Simulation summary

When self-trapped holes (a peroxide at charge +2) in amorphous Ga-Zn oxide (Ga:Zn = 2:1) (on atoms within a few Å of an O site at the top of the valence band, originally bonded to Ga at 1.82 Å, Zn at 1.85 Å, Zn at 1.91 Å) is calculated with HSE06 (relaxed in HSE06) (remark: a learned potential made the glass; not checked against measurements, and a related check on crystals missed; one site in one model), the effective correlation energy U is -0.71 eV.

When an N vacancy near the interface of SiO2 on Si3N4 (model 2) (6.3 Å into the amorphous Si3N4 from interface 2, at a site bonded to 3 Si) is calculated with HISS (remark: one site in one model; the same calculation in HSE06 missed its lab check), the effective correlation energy U (charge +1) is 0.49 eV and the effective correlation energy U (charge 0) is 1.28 eV.